Simulation summary

Nb4GeC2Sb (P-6m2)
functional: HSE06 hybrid DFT
DOS within ~0.4 eV of EF: 0.368 states/eV per atom